Within GGA-PBEsol, Cu3NaO2 (#164) (remark: doubtful: two programs disagree under PBEsol) is found to have a formation energy per atom of -0.58 eV per atom. MgRbSbCl6 (#149) was studied in r²SCAN, where its formation energy per atom equals -1.68 eV per atom. NiRu3Co4 (C222) was studied in r²SCAN, where its formation energy per atom equals 0.16 eV per atom. Within MS-B86bl, GaRuSr (#129) is found to have a formation energy per atom of -0.23 eV per atom. stannite InCuZn2S4 (#121) was studied in PET-OMat-S (machine-learned potential), where its formation energy per atom equals -0.65 eV per atom. Within MACE-MPA-0 (machine-learned potential), CoMnTe (#216) is found to have a formation energy per atom of -0.09 eV per atom. Al8CoFeTi2 (#139) was studied in PET-OMat-S (machine-learned potential), where its formation energy per atom equals -0.33 eV per atom. Within r²SCAN, BeLi2Si (#216) is found to have a formation energy per atom of -0.19 eV per atom. Within optB88-vdW, anti-B-sesquioxide-type trimagnesium dinitride (remark: doubtful: it includes the strain energy of another functional's geometry) is found to have a formation energy per atom of -0.82 eV per atom. When Mg3N2 (Ia-3) is measured, the formation enthalpy is -461.1 kJ/mol (298 K). PbSr2 (#225) was studied in r²SCAN, where its formation energy per atom equals -0.71 eV per atom. Within r²SCAN+D3(BJ)-ATM, V2Li2MgBaO8 (#147) is found to have a formation energy per atom of -2.86 eV per atom. Au9Pd2Li (#164) was studied in GGA-PBEsol, where its formation energy per atom equals -0.18 eV per atom. NaBa2O3 (#71) was studied in MACE-MPA-0 (machine-learned potential), where its formation energy per atom equals -2.04 eV per atom. InTlK2Br4 (#10) was studied in GGA-PBEsol, where its formation energy per atom equals -1.31 eV per atom. Within PET-OMat-S (machine-learned potential), Al3InNSb3 (#160) is found to have a formation energy per atom of -0.12 eV per atom. Within r²SCAN, GaRhEu (#129) is found to have a formation energy per atom of -0.77 eV per atom. AlInPSb (#11) was studied in DFT-LDA, where its formation energy per atom equals -0.12 eV per atom. Within SCAN+rVV10, GeSbS3 (#160) is found to have a formation energy per atom of -0.23 eV per atom. Al2MgSe4 (#121) was studied in GGA-PBEsol, where its formation energy per atom equals -0.93 eV per atom. Within SCAN+rVV10, PdSr3Ba (#221) is found to have a formation energy per atom of -0.28 eV per atom. Sn4HfS3Se7 (#156) was studied in DFT-LDA (remark: doubtful: it includes the strain energy of another functional's geometry), where its formation energy per atom equals -0.57 eV per atom. InSbSeTe2 (#12) was studied in rVV10, where its formation energy per atom equals -0.25 eV per atom. Within AM05, ZnSr4 (#139) is found to have a formation energy per atom of 0.02 eV per atom. Within MACE-MPA-0 (machine-learned potential), AuGeTaO5 (#15) is found to have a formation energy per atom of -1.88 eV per atom. Rb2HgSiSe4 (I-42m) was studied in r²SCAN, where its formation energy per atom equals -0.91 eV per atom. Hf2CSe (#166) was studied in rSCAN (remark: doubtful: it includes the strain energy of another functional's geometry), where its formation energy per atom equals -1.27 eV per atom. Within r²SCAN, BiZn2Ba4AsSb2 (#6) is found to have a formation energy per atom of -0.99 eV per atom. AlPd2La (#194) was studied in SevenNet-l3i5 (machine-learned potential), where its formation energy per atom equals -0.90 eV per atom. HfSc2N2 (#166) was studied in RPA@r²SCAN, where its formation energy per atom equals -1.56 eV per atom. Within PET-OMat-S (machine-learned potential), GaFe5 (#12) is found to have a formation energy per atom of -0.08 eV per atom. Within LAK, In2ZrHfSc4 (#139) (remark: doubtful: it includes the strain energy of another functional's geometry) is found to have a formation energy per atom of -0.24 eV per atom. Within MACE-MPA-0+D3(BJ) (machine-learned potential), SbPSSe2 (#8) is found to have a formation energy per atom of -0.12 eV per atom.